Calculated properties

Q: What does BLYP give for RhIrNi2Al4 in Pmm2?
A: The formation energy from the elements is -0.84 eV atom⁻¹.

Task: estimate the EAM (force field) result for Co3Ni4Pd in P2/m (remark: without LO-TO splitting).
Answer: maximum zone-center phonon frequency (no LO-TO splitting) 298 cm⁻¹

Q: What does DFT (r2SCAN) give for TaNb10 in C2/m (+1% biaxial strain in the (001) plane)?
A: The maximum distance from Nb to its first-shell neighbors is 2.912 Å and the perpendicular strain ε_⊥ along the (001) normal is -1.494 %.

Task: estimate the DFT (r2SCAN) result for MoCo5 in Cmmm.
Answer: magnetic moment per atom 1.00 μ_B/atom

Q: What does rSCAN give for ordered Ba0.8Ca0.2O in I4/m?
A: The formation energy from the elements is -2.83 eV atom⁻¹.

Task: estimate the DFT-PBEsol result for Mn5Fe4Pd in P4/mmm.
Answer: density of states N(E) averaged over approximately E_F ± 0.2 eV 1.102 states/eV per atom, DOS spin polarization near E_F 48.02 %, maximum local spin moment 3.063 μB, magnetocrystalline anisotropy energy (MAE, easy axis positive) -0.006 meV per atom, magneto-crystalline anisotropy energy (MAE) per volume (positive values favour an easy axis) -0.080 MJ/m³ and orbital moment of the most magnetic element 0.013 μB

Task: estimate the DFT (LDA) result for YNiAl3 in Pnma (+0.75% uniaxial deformation along [010]).
Answer: density of states N(E) averaged over approximately E_F ± 0.4 eV 0.453 states/eV per atom

Q: What does MACE-MPA-0 (machine-learned potential) give for niobium (Nb) (biaxially strained by +1.6% in the (110) plane)?
A: The ΔE vs. the undeformed cell is 0.509 meV per atom and the mean in-plane normal stress in the tension-positive convention is 0.408 GPa.